Simulation summary

a mean-field microkinetic model on rev-vdW-DF2 (worse than guessing on published processes) gives the (EtCp)Rh(COD)/O3 thermal ALD process for Rh on Rh(111) (doses: 10 Pa for 2 s then 100 Pa for 10 s, with 5 s purges, cod: 1,5-cyclooctadiene) (remark: this model missed its lab check; the model has no sink for the precursor's carbon, so any that stays limits growth; no growth of Rh, with solid RhO2 favoured; that may be false, as this functional puts deposition too far uphill) a net Rh GPC at 100 °C of 0.00 atoms/nm².